First-principles data

PBE run on intermetallic Ho₅Pr₃CoCd₃ (P6₃mc) finished: formation energy = -0.2 eV per atom
PET-OMat-S (machine-learned potential) run on intermetallic La₂ScHf (Pmm2) finished: volume = 29 Å³ per atom
PBE run on NiMgZn2 (P4/mmm) finished: formation energy = -0.2 eV per atom
PBEsol run on GeHfO4 (P21/m), +3% uniaxial strain along [100] (remark: doubtful) finished: hole mass (harmonic mean over directions) = 2.992 m_e
MACE-MPA-0+D3(BJ) (machine-learned potential) run on ordered Ga₀.₃₇₅Al₀.₆₂₅As (P3m1), P3m1 configuration, 12% heteroatomic pairs finished: energy relative to the P3m1 order with 25% unlike pairs = 0.078 meV/atom
PBE run on HfZrO4 (Pc), at 1.5 GPa (remark: doubtful) finished: hole mass (harmonic mean over directions) = 2.517 m_e
PBEsol run on BaSrZr₂O₆ (barium strontium zirconium oxide) (P4/mmm) finished: mean electron effective mass = 0.47 electron masses
HSE06@PBE run on Na2Zn2CSe (P4mm), +3% uniaxial strain along [110], other dimensions held finished: calculated band gap = 1.1 eV
r²SCAN run on Ge₂HfSiO₆ (I4mm), pressurized to 6 GPa finished: hole mass (harmonic mean over directions) = 0.622 m_e
PBE run on Sc₂InGaO₆ (scandium indium gallium oxide) (P6̄m2) finished: volume = 12 Å³ per atom
MACE-MPA-0 (machine-learned potential) run on intermetallic BaAuBi (P6₃/mmc) finished: formation energy = -0.8 eV per atom
PBEsol run on ordered In₀.₂Ga₀.₈As (I4̄) finished: volume = 24 Å³ per atom
vdW-DF-C09 run on TaWB₄ (tantalum tungsten boride) (P6̄m2) finished: density of states within about 0.4 eV of the Fermi level = 0.228 states/eV per atom
PBEsol run on C (Ia-3) finished: density = 3.616 g/cm³, mean distance to the nearest neighbour = 1.455 Å, lattice constant a = 4.452 Å, mean distance from the C site to its 4 nearest neighbours = 1.579 Å [lab value: C (phase not stated): density 3.5 g/cm³ (293 K, higher of two allotrope values)]
PBE+D3 run on Na3As-type Li₃P, (0001)-plane biaxial strain: +3%, cell clamped out of plane finished: lowest optical phonon at the zone centre (negative if imaginary) = 121.2 cm⁻¹
PET-OMAD-S+D3(BJ) (machine-learned potential) run on cubic BaCl₂ (Fm3̄m) finished: shear modulus (Hill average) = 7.98 GPa, Young's modulus (Hill average) = 22.28 GPa, energy relative to the Pnma structure = 19.84 meV/atom, Poisson's ratio (Hill average) = 0.396, longitudinal speed of sound in a polycrystal = 3.507 km/s, transverse speed of sound in a polycrystal = 1.457 km/s
r²SCAN run on BaSrTiPbO₆ (Pmm2), under biaxial strain of +1.6% in the (001) plane finished: volume = 14 Å³ per atom
PBEsol run on Ti₂N₂O (Cmc2₁), lattice parameters set to Ge₂N₂O values finished: mean distance to the nearest neighbour = 1.827 Å, mean distance from the Ti site to its 4 nearest neighbours = 1.861 Å
r2SCANh run on ordered ZnS₀.₇₅Se₀.₂₅ (P3m1) finished: calculated band gap = 2.7 eV
PBEsol run on intermetallic Mn₃Ag₂Cu₅ (P4/mmm) finished: calculated band gap = 0.0 eV
PET-MAD-S 1.6 (machine-learned potential) run on Ta₅TiC₆ (tantalum titanium carbide) (C2/m), under biaxial strain of +1.5% in the (001) plane finished: volume = 11 Å³ per atom
r²SCAN run on MgZr2As3Cl (P4/mmm) finished: density of states within about 0.2 eV of the Fermi level = 0.238 states/eV per atom, shear modulus (Hill average) = 48.75 GPa, Young's modulus (Hill average) = 123.0 GPa, elastic constant C11 = 150.3 GPa, elastic constant C12 = 80.27 GPa, elastic constant C13 = 29.54 GPa
PBE+D3(BJ) run on GeSi₅C₅Sn (Pm), (001)-plane biaxial strain: +2%, cell clamped out of plane finished: density of states within about 0.4 eV of the Fermi level = 0.101 states/eV per atom, energy relative to the unstrained cell = 11.26 meV/atom, mean in-plane stress, positive in tension = 7.082 GPa
r²SCAN run on Ta₅NbN₃ (tantalum niobium nitride) (Cm), under biaxial strain of +2% in the (001) plane finished: calculated band gap = 0.0 eV